HfScY2La3BaO12 (#1)
functional: r²SCAN
bulk modulus: 152 GPa

β-CrPO4 (#63), (010) facet
functional: r2SCAN+U
surface energy: 1.1 J/m²

HfLaSbO6 (#5)
functional: r2SCAN+rVV10
volume: 14 Å³ per atom

Al2Be15Fe2 (#166)
functional: r²SCAN
theoretical band gap: 0.0 eV

Ru2TiO6 (#136)
functional: r2SCAN+U
theoretical band gap: 1.4 eV

Ga2KTe6Cl9 (#1), start: HSE06
functional: derived from G0W0 from HSE06
widening of HSE06's gap by G0W0: 0.85 eV

Be3MgCsF9 (#188)
functional: HSE
theoretical least direct gap: 9.58 eV

WTaC2 (#194)
functional: r²SCAN
density: 15.11 g/cm³
energy above competing phases: 193 meV/atom
cohesive energy: 8.03 eV/atom
states at Fermi level: 0.44 per eV per atom